DFT results

MgCd3Zn2S6 (space group P3m1) | PET-MAD-S 1.6 (machine-learned potential) | lowest optical phonon frequency at Γ (imaginary shown as negative) 28.37 cm^-1 | average lattice thermal conductivity at room temperature 6.245 W m⁻¹ K⁻¹ | lattice thermal conductivity perpendicular to the c axis at room temperature 7.096 W m⁻¹ K⁻¹ | c-axis phonon thermal conductivity κ_ph at room temperature 4.543 W m⁻¹ K⁻¹ | average κ_L at room temperature (isotopically pure) 6.468 W m⁻¹ K⁻¹
V2Mn3 (space group I4/mmm) | HSE06 (remark: doubtful: a missing or small moment may come from starting with too little spin, or none) | lowest optical phonon frequency at Γ (imaginary shown as negative) 173.9 cm^-1
Cs₃At₂IBr₃Cl₃ (space group Cm), using the Fr₃At₂IBr₃Cl₃ cell parameters | r²SCAN | lowest optical phonon frequency at Γ (imaginary shown as negative) 26.89 cm^-1 | direction-averaged optical dielectric constant 3.287 | orientationally averaged refractive index in the long-wavelength limit 1.813
AlTl₂LiF₆ (space group Fm-3m) | SevenNet-l3i5 (machine-learned potential) | lowest optical phonon frequency at Γ (imaginary shown as negative) 57.57 cm^-1
MgLaCu2 (space group Fm-3m), +2.4% biaxial strain in the (111) plane | HSE12s | lowest optical phonon frequency at Γ (imaginary shown as negative) 58.92 cm^-1
BeMgCd₄Se₅Te (space group Cm) | PET-OMat-S (machine-learned potential) | lowest optical phonon frequency at Γ (imaginary shown as negative) 33.82 cm^-1
GaB₃N₃P (space group R3m) | PET-OMat-S (machine-learned potential) | lowest optical phonon frequency at Γ (imaginary shown as negative) 131.5 cm^-1
CdLi₂SiSe₄ (space group I-4), -2.4% uniaxial strain parallel to [100] | vdW-DF-cx | lowest optical phonon frequency at Γ (imaginary shown as negative) 45.00 cm^-1
InN (space group F-43m), +0.8% biaxial strain in the (001) plane | PET-OMat-S+D3(BJ) (machine-learned potential) | lowest optical phonon frequency at Γ (imaginary shown as negative) 440.5 cm^-1
Ba₄PBiO (space group I4mm), shear strain of +2.25% between the [100] and [001] directions | HSE06 | lowest optical phonon frequency at Γ (imaginary shown as negative) 32.53 cm^-1
Al₅C₃N (space group P6₃mc), +1% uniaxial strain parallel to [11-20] | GGA-PBEsol | lowest optical phonon frequency at Γ (imaginary shown as negative) 80.39 cm^-1 | direction-averaged optical dielectric constant 7.292 | orientationally averaged refractive index in the long-wavelength limit 2.700
PdLaSi (space group P-6m2) | r²SCAN | lowest optical phonon frequency at Γ (imaginary shown as negative) 94.37 cm^-1
CaOsRuO6 (space group P312), on the lattice of SrOsRuO6 | MACE-MPA-0 (machine-learned potential) | lowest optical phonon frequency at Γ (imaginary shown as negative) 67.75 cm^-1
WAlO4 (space group C2/m), +1% biaxial strain in the (010) plane, other dimensions held | HSE06 | lowest optical phonon frequency at Γ (imaginary shown as negative) 155.4 cm^-1
Th₂NAsO (space group P3m1), (0001) biaxial strain, ε = +0.5% | r²SCAN | lowest optical phonon frequency at Γ (imaginary shown as negative) 90.30 cm^-1 | direction-averaged optical dielectric constant 8.590 | orientationally averaged refractive index in the long-wavelength limit 2.931
YSc2In3Te6 (space group C2/m) | GGA-PBEsol | lowest optical phonon frequency at Γ (imaginary shown as negative) 47.71 cm^-1
ZnGa2SiAs4 (space group I-42m), +2% biaxial strain in the (100) plane, other dimensions held | r²SCAN | lowest optical phonon frequency at Γ (imaginary shown as negative) 84.02 cm^-1
Al₂PtIr (space group Pmmm) | HSE06 | lowest optical phonon frequency at Γ (imaginary shown as negative) 81.30 cm^-1
palmierite-type Ba₃P₂O₈ | r²SCAN | lowest optical phonon frequency at Γ (imaginary shown as negative) 66.86 cm^-1 | direction-averaged optical dielectric constant 3.111 | orientationally averaged refractive index in the long-wavelength limit 1.764 | birefringence Δn (n_e − n_o) -0.006; vs expt.: refractive index 1.645 (at 589 nm, greatest principal value)
W5Cu (space group Cmmm) | PET-OMat-S (machine-learned potential) | lowest optical phonon frequency at Γ (imaginary shown as negative) 76.16 cm^-1
Cu3Au-type InNi₃, -1% uniaxial strain parallel to [110] | GGA-PBEsol | lowest optical phonon frequency at Γ (imaginary shown as negative) 132.5 cm^-1
Al₂Mg₆Sr (space group P4/mmm) | PET-OMat-S (machine-learned potential) | lowest optical phonon frequency at Γ (imaginary shown as negative) 96.84 cm^-1
ZrSe₂I₂ (space group C2/m), (001) biaxial strain, ε = +2% | r2SCAN+D3(BJ) | lowest optical phonon frequency at Γ (imaginary shown as negative) 42.54 cm^-1
CsCl-type RuSi (space group Pm-3m), shear strain of +2.25% between the [110] and [001] directions | PET-OMAD-S (machine-learned potential) | lowest optical phonon frequency at Γ (imaginary shown as negative) 213.9 cm^-1